DFT results

Formula, Symmetry, Case, Theory, Ionisation energy by HSE06 at the most stable face [eV], Electron affinity by HSE06 [eV]
RbKCuP, P21/m, (10-1) surface, "HSE06, with the vacuum from r2SCAN+rVV10", 1.57, -0.28
LiBaBi(10-10) surface, P63/mmc, -, "HSE06, with the vacuum from r2SCAN+rVV10", 3.06, 2.12